- aqueous reaction HF + H11N5Si3 (SMILES N[Si]1(N)N[SiH2]N[SiH2]N1) → SiF(NH2)2(NHSiH2NHSiH2NH2), non-ionized species at 1 mol·L⁻¹ in pure water, solvent not modeled explicitly: DLPNO-CCSD(T)/CBS//B3LYP-D4 plus ωB97M-V/SMD solvation (remark: checked against only a few measurements; the continuum hydrates HF too weakly) reaction free energy at 25 °C -63.2 kJ/mol